First-principles data

We ran HSE06+SOC on RbCu3S2 [C2/m] and found that its undoped conductivity over relaxation time (900 K) is 0.00057 ×10¹⁸ per Ω m s.